When tetragonal Li₂Na₂Cl₃Br in P4/mmm is calculated with DFT (r2SCAN) (remark: doubtful: the cell and its end members may not have kept one structure), the E_mix (ref. Li₄Cl₃Br and Na₄Cl₃Br, both Pm-3m) is 24.61 meV/atom.
We ran MACE-MPA-0+D3(BJ) (machine-learned potential) on cubic Li₃NaCl₃Br in Pm-3m and found that its E_mix (ref. Li₄Cl₃Br and Na₄Cl₃Br, both Pm-3m) is 15.72 meV/atom, its Hill-averaged Poisson ratio is 0.240, its longitudinal acoustic velocity (polycrystalline average) is 5.128 km/s, its vt (polycrystal) is 2.999 km/s and its ΘD (elastic) is 374.1 K.